| compound | symmetry | case | method | minimum optical phonon frequency ω_min at the Γ point (imaginary modes negative) [cm-1] |
|---|---|---|---|---|
| AgNi | R-3m | - | r2SCAN | 56.10 |
| PbSe2 | I4/mcm | at 0.5 GPa | SOGGA | -51.95 |
| Ag2BeGeTe3Se | P1 | on the lattice of BeAg2SnTe3Se | PET-OMAD-S (machine-learned potential) | 33.28 |
| Sc2S | P-3m1 | - | r2SCAN | 177.8 |